DFT results

[optB88-vdW//rev-vdW-DF2] the reaction CH2CCH* → CHCCH* + H* on Si-terminated IrSi(011) (axes b < a < c) (remark: the same calculation in rev-vdW-DF2 missed its lab check): transition-state energy relative to the adsorbed reactant = 1.13 eV
[HSE06 on r2SCAN geometries] a-In–Ga–Zn–O with cation ratio In:Ga:Zn = 1:1:2, In atom (bonded to 6 O; 2.82 Å from the defect) at interstitial H (charge -1; as a hydroxyl; nearest metals Ga at 2.3 Å, Zn at 2.4 Å, Zn at 2.5 Å, Ga at 2.6 Å and In at 2.8 Å) (remark: such values missed their lab check, which had only other elements; a learned potential made the glass; metals trap two of the electrons, and in HSE06 such forms are almost never as stable as charge +1; includes a lasting rearrangement of the glass; the sign means little, as η is near 1): C_Q(¹¹⁵In) = -187 MHz
[RPBE//rev-vdW-DF2] dissociation of adsorbed CH₃CH₂OH into adsorbed CH₃CHOH and H on Br-precovered Mo(110) (5.3 Br atoms per nm²), slab cell with a surface area of 1.12 nm² (remark: the barrier may be too high, as the path starts above the reactants' lowest state; the layer rearranges into a higher form than its reference, and a lower one may exist): transition-state energy relative to that on the clean surface, both referenced to the gas phase = 0.68 eV
[r2SCAN+rVV10] Ge(001)-2×1 surface without adsorbates, band of the scissor of SiH2 bonded to Ge and Si (mixed with the antisymmetric deformation of SiH3 bonded to Si; one mode per cell) at the reacting site after the step Si2H6(g) → Si2H5* + H* (at neighbouring atoms of two dimers in one row (bare Ge and bare Ge)), 2.6 nm² per periodic cell (remark: not checked against measurements; this method's intensities are noisy on Si and Ge, and weak ones by twofold or more; the product may have lower forms): out-of-plane IR intensity per cell = 2.2 km/mol
[r2SCAN] a-In–Ga–Zn–O with cation ratio In:Ga:Zn = 1:3:6, O atom (bonded to 3 Ga; 2.87 Å from the defect) at an O vacancy holding two H (charge 0; as two H on metals; the missing O was bonded to 1 Ga and 3 Zn; nearest metals Ga at 1.9 Å, Zn at 2.0 Å, Zn at 2.0 Å, Zn at 2.3 Å and Ga at 3.4 Å) (remark: not checked against measurements; a learned potential made the glass; with the core hole its sign may differ): O 1s binding energy shift without final-state effects, relative to the O average in the defect-free film = 0.59 eV, initial-state O 1s core-level binding energy shift relative to the same atom in the defect-free structure = -0.03 eV
[rev-vdW-DF2//r2SCAN+rVV10] initially bare (110)-oriented rutile SnO₂ after a surface uptake of 2.3 × 10¹⁴ HCl/cm², reaction HCl(g) → HCl(surface, split or whole), 1.29 nm² slab cell (remark: not checked against measurements; sensitive to the slab's thickness): average reaction energy from zero to this coverage = -2.11 eV, mean energy of reaction for raising the coverage from 1.6 per nm² to this value = -2.03 eV
[ωB97M(2)//PBE0-D3(BJ)] gas-phase reaction B(NH2)(NMe2)2 → B(NMe2)2 + NH2 (remark: not checked against measurements): bond dissociation enthalpy at 298 K = 518.9 kJ mol⁻¹
[transition-state theory on HSE06-D3(BJ)//r2SCAN+rVV10] methylated amorphous SiO2 (a model of SiOCH), with 2.8 Si-CH3 and 1.4 OH per nm², Si2H6 adsorbed, 1.45 nm² cell, gas at 10 Pa (remark: not checked against measurements; one patch of a glass that a learned potential made; the slab may have a lower form): log10(θ) at adsorption-desorption equilibrium for the intact molecule, 250 °C, reactions ignored = -6.3
[ωB97M-V//ωB97X-D3(BJ)] gas-phase fragmentation [SiCl(NCO)]⁺ → [SiCl]⁺ + NCO (remark: not checked against measurements): ΔE of dissociation at 0 K = 2.53 eV
[DD-r2SCAN] monoclinic HfO₂, Hᵢ–Hᵢ center, total spin moment of 1 μB in the +1 charge state and 0 μB in the 0 charge state, with a metastable structure in the +1 charge state (remark: one charge is never the lowest (negative U); one vibration describes it poorly; the host also self-traps holes; from an extrapolated curve; such barriers missed their lab check, and real ones can be far lower): classical barrier to hole trapping by the defect in charge state 0, from configuration-coordinate curves = 0.03 eV
[ωB97M-V//PBE0-D3(BJ)] gas-phase reaction Ta(iPr)Cl4 → TaHCl4 + propene (remark: not checked against measurements): 298 K reaction enthalpy = 107.3 kJ mol⁻¹, Gibbs free energy change of the reaction at 298 K and 1 bar = 58 kJ mol⁻¹, Gibbs free energy change of the reaction at 500 K and 1 bar = 23 kJ mol⁻¹, Gibbs free energy change of the reaction at 700 K and 1 bar = -12 kJ mol⁻¹
[r2SCAN] self-trapped holes (a peroxide at charge +2) in amorphous InGaZnO4 (cooled at 270 K/ps), on atoms within a few Å of an O site at the top of the valence band, originally bonded to Zn at 1.95 Å, In at 2.10 Å, Ga at 2.12 Å, Ga at 2.13 Å (remark: a learned potential made the glass; not checked against measurements, and a related check on crystals missed; a single hole may be bound too weakly; one site in one model; includes a lasting rearrangement of the glass; the holes would rather be in the valence band): effective correlation energy U_eff = 0.69 eV